Computed values

With r²SCAN, we obtain for MgB₂C₂ (space group Pnnm) a maximum phonon frequency of 1275 cm⁻¹, a highest zone-center longitudinal optical phonon frequency of 1275 cm⁻¹, a phonon band centre of 664 cm⁻¹, a T_D derived from the average phonon frequency of 1274 K, a largest gap in the phonon spectrum of 0 cm⁻¹ and a zero-point energy (ZPE) of 123.5 meV per atom.
With r²SCAN, we obtain for trigonal chromic sulfide (remark: may be too low, without LO-TO splitting) a maximum phonon frequency of 393 cm⁻¹.